r2SCAN+rVV10//rev-vdW-DF2 predicts that NH2 on acac-precovered Ru(10-15) (1.8 acac/nm²) (1.69 nm² cell, acac: acetylacetonate) (remark: the same calculation in rev-vdW-DF2 missed its lab check on clean surfaces; the clean surface's cell may differ in width) has a ΔE_ads relative to the clean surface (positive = weaker adsorption) of -0.16 eV.